DFT results

r2SCAN run on SrCuAu2 (R-3m) finished: mean atoms-in-molecules (AIM) charge on Sr = 1.45 e, mean atoms-in-molecules (AIM) charge on Cu = 0.16 e, mean atoms-in-molecules (AIM) charge on Au = -0.81 e
GW (G0W0@r2SCAN) run on MgNb4O10 (P1) finished: calculated bandgap energy = 1.19 eV
r2SCAN run on ZnAg5Pd6 (No. 65) finished: absorption cross section per particle volume (C_abs/V) for a small sphere immersed in water, 400 to 700 nm = 21 μm²/μm³, absorption cross section per particle volume (C_abs/V) for a small sphere immersed in water, 700 to 1350 nm = 6.8 μm²/μm³
r2SCAN+rVV10 run on Rb11O5I (No. 12) finished: distance between the nearest rubidium and oxygen atoms = 2.60 Å, distance between the nearest rubidium and iodine atoms = 3.67 Å
r2SCAN run on Ti4AlSe4S4 (No. 216) finished: band gap pressure coefficient = -7.4 meV/GPa, calculated band gap volume deformation potential = 0.44 eV, calculated direct band gap deformation potential ∂Eg,dir/∂ln V = 0.00 eV, d ln μ/d ln V of the magnetic moment μ = 0.46, incompressibility K = 59.7 GPa
r2SCAN run on BaAlSi (P63/mmc) finished: absorption cross section per particle volume (C_abs/V) for a small sphere immersed in water, 400 to 700 nm = 11 μm²/μm³, absorption cross section per particle volume (C_abs/V) for a small sphere immersed in water, 700 to 1350 nm = 8.2 μm²/μm³
r2SCAN run on BiIn2Ca8 (No. 12) finished: mean atoms-in-molecules (AIM) charge on Ca = 1.17 e, mean atoms-in-molecules (AIM) charge on In = -3.21 e, mean atoms-in-molecules (AIM) charge on Bi = -2.64 e
r2SCAN run on Ga9Sr5 (No. 166) finished: L* = 81, CIELAB a* (+ red, − green) = 0.00, CIELAB b* = 0.00, colour coordinate C* (CIELAB) = 0.00
r2SCAN run on LaMg4Rh (Pmma) finished: formation energy from the elements = -0.34 eV/atom
r2SCAN run on Al2GaPdSc3Ge2 (No. 38) finished: B0 = 107 GPa
r2SCAN run on SnGa2Pt7 (No. 139) finished: free-carrier plasma frequency = 3.43 eV, r.m.s. Fermi speed = 5.37 ×10⁵ m/s, bulk resistivity × electron mean free path = 24.7 ×10⁻¹⁶ Ω m², smallest principal plasma frequency = 2.74 eV, plasma frequency along the direction where it is highest = 3.73 eV, ρλ product along the best axis = 21.1 ×10⁻¹⁶ Ω m²
r2SCAN+rVV10 run on BaRuCl6 (C2/c) finished: main component Vzz of the EFG tensor at Ba = -2.43 ×10²¹ V/m², Ba quadrupolar asymmetry parameter ηQ = 0.05, absolute value of the nuclear quadrupole coupling constant of barium = 13.9 MHz, Ba NQR frequency ν_NQR (highest line) = 6.94 MHz, main component Vzz of the EFG tensor at Ru = 16.8 ×10²¹ V/m², Ru quadrupolar asymmetry parameter ηQ = 0.09
r2SCAN run on Os2BaSi2 (No. 70) finished: wavelength of the dip in R(λ) = 690 nm, reflectance at the dip = 38 %
r2SCAN run on PdIrRh6 (No. 12) finished: rhodium 4d occupation number per atom = 8.1, DOS-weighted average of E − EF over occupied Rh 4d states = -3.08 eV, iridium 5d occupation number per atom = 7.8, DOS-weighted average of E − EF over occupied Ir 5d states = -3.77 eV, palladium 4d occupation number per atom = 9.1, DOS-weighted average of E − EF over occupied Pd 4d states = -3.45 eV
r2SCAN+rVV10 run on InFeCu2Te4 (No. 82) finished: magnetic moment = 0.00 μB/atom
r2SCAN+rVV10 run on H3O4SF (No. 62) finished: fluorine 2p occupation number per atom = 5.4, occupied F 2p band centre relative to the VBM = -4.72 eV
r2SCAN run on Zr6BBi2 (No. 189) finished: mean atoms-in-molecules (AIM) charge on Zr = 0.89 e, mean atoms-in-molecules (AIM) charge on B = -2.02 e, mean atoms-in-molecules (AIM) charge on Bi = -1.67 e
r2SCAN run on AlMn (No. 62) finished: rigidity modulus = 74.6 GPa, elastic modulus (E) = 180 GPa, Poisson coefficient = 0.20, ρ = 4.87 g/cm³, incompressibility K = 101 GPa, Ranganathan–Ostoja-Starzewski anisotropy index = 0.71; vs experiment: AlMn (τ (L1_0), P4/mmm): density 5.2 g/cm³
r2SCAN run on Sc4SiAsTe2 (No. 10) finished: calculated Eg^SOC = 0.00 eV
r2SCAN run on Ag7S2BrCl2 (Imm2) finished: energy above the convex hull = 63 meV/atom, energy of cohesion = 2.79 eV/atom, ρ = 5.70 g/cm³
r2SCAN run on Li2C2 (No. 71) finished: elastic stiffness C11 = 80.3 GPa, elastic stiffness C12 = 8.6 GPa, elastic stiffness C13 = 15.1 GPa, elastic stiffness C22 = 167 GPa, elastic stiffness C23 = 12.8 GPa, elastic stiffness C33 = 89.0 GPa
r2SCAN run on La3Co3Cu (Cmcm) finished: lanthanum 5d occupation number per atom = 2.4, DOS-weighted average of E − EF over occupied La 5d states = -1.96 eV, lanthanum 4f occupation number per atom = 0.2, DOS-weighted average of E − EF over occupied La 4f states = -1.50 eV, cobalt 3d occupation number per atom = 7.8, DOS-weighted average of E − EF over occupied Co 3d states = -2.05 eV
r2SCAN+U+rVV10 run on MnLiCsI4 (No. 11) finished: absolute value of the nuclear quadrupole coupling constant of lithium = 0.018 MHz, Li NQR frequency ν_NQR (highest line) = 0.010 MHz, main component Vzz of the EFG tensor at Mn = 1.97 ×10²¹ V/m², Mn quadrupolar asymmetry parameter ηQ = 0.56, absolute value of the nuclear quadrupole coupling constant of manganese = 15.7 MHz, Mn NQR frequency ν_NQR (highest line) = 4.48 MHz
r2SCAN run on V2SnO6 (No. 12) finished: magnetic moment = 0.22 μB/atom